Calculated properties

| Formula | Space group | System | Method | Result |
|---|---|---|---|---|
| trigonal Hf2P2S | P-3m1, trigonal | - | PBEsol | lattice constant a 3.749 Å; lattice constant c 7.234 Å; density 8.506 g/cm³; mean distance to the nearest neighbour 2.570 Å; shortest distance between two atoms 2.534 Å |
| Nb2O3Se | P3m1 | Ta substituting for Nb (3-fold site), under -3% of biaxial strain in the (0001) plane (on the ordered crystal's own axes), 12.5% Ta | PBE+D3(BJ) | lattice constant a 2.973 Å |